Computed values

ordered Mg0.75Zn0.25Se [I-42m]
functional: HISS
electron effective mass: 0.20 m_e